Calculated properties

Formula  Symmetry  Case  Functional  Remark  Result
La2O3(0001) (hexagonal phase, clean surface)  -  surface O atom (bonded to H and 3 La; donating an H bond to Cl; 0.4 Å above the adsorbate-free surface's top heavy atom) beside reacted HCl (split into Cl (on La) and H (on O)), at a coverage of 0.83/nm²  r²SCAN on r²SCAN+rVV10 geometries  other products may be lower; a little less sure, as it converged slowly  Bader charge of O (with the core hole, counting its charge) -0.86 e
α-cristobalite SiO2(101) with 4.9 Q³ silanols/nm²  -  O atom (in C3H9O4Si; bonded to 2 O) of the adsorbed product of the step O-SiHMe(OEt)* + O3 → O-SiH(OEt)(OOOMe)* (earlier: SiHMe(OEt)2 binds at O-H and loses OEt as EtOH), at a coverage of 0.61/nm²  r²SCAN on r²SCAN+rVV10 geometries  the product may have lower forms; less sure, as electrons probably drifted into a level that the hole pulls down  Bader charge of O (with the core hole, counting its charge) 0.01 e; adsorbate's gain of Bader electrons with the core hole (which overstates the charge transfer) 0.08
monoclinic HfO2  P21/c  Si on Hf's site next to interstitial Li, charge +1, atom: O with 1 Si at 1.80 Å, 1 Li at 1.99 Å and 2 Hf at 2.30 to 2.34 Å, 1.8 Å from the defect  r2SCAN meta-GGA  -  Bader charge of O (ground state) -1.50 e; change in the Bader charge of O (from the perfect crystal) -0.21 e
alpha-alumina  -  (Hf_Al + C_O) complex, in the q = +1 charge state  r2SCAN meta-GGA  -  Bader charge of O (one atom 3.6 Å from the defect's centre) -1.68 e; Bader charge of O (mean over 2 atoms 3.7 Å from the defect's centre) -1.67 e; Bader charge of O (one atom 4.3 Å from the defect's centre) -1.67 e; Bader charge of O (one atom 4.6 Å from the defect's centre) -1.67 e; Bader charge of O (one atom 5.4 Å from the defect's centre) -1.67 e